Computed values

[HSE06+D3(BJ)] CuZnBi (Cmcm) (remark: doubtful: it includes the strain energy of another functional's geometry): heat of formation = 0.03 eV/atom
[DD-RSH-CAM] K3Ta2BiO9 (P-3m1), Hf substituting for Ta, 1 in 4: calculated HOMO-LUMO gap = 0.000 eV, largest atomic spin magnetic moment = 0.178 Bohr magnetons